Computed values

Within LAK, Li2MgGa (#225) is found to have a density of states within about 0.2 eV of the Fermi level of 0.275 states/eV per atom and a mean Fermi velocity of 10.40 10⁵ m/s.
ordered Al0.5Ga0.5SbO4 (#3) was studied in PBEsol (remark: without LO-TO splitting), where its top optical phonon equals 761 cm⁻¹.